First-principles data

(Ca, W) co-doped monoclinic HfO$_{2}$ (P21/c) with 3.12% Ca and 3.12% W on the cation sites, fully relaxed, single Hf$_{30}$CaWO$_{64}$ SQS by r2SCAN meta-GGA (remark: not checked against measurements) → mean high-frequency relative permittivity 4.60
Mg/Ta co-doped tetragonal ZrO$_{2}$ (P42/nmc) with 6.25% Mg and 12.5% Ta on the cation sites, fully relaxed, single Zr$_{26}$Ta$_{4}$Mg$_{2}$O$_{64}$ SQS by HSE06 hybrid DFT (remark: not checked against measurements; the tetragonal cell is distorted, and is tetragonal only on average) → mean high-frequency relative permittivity 4.68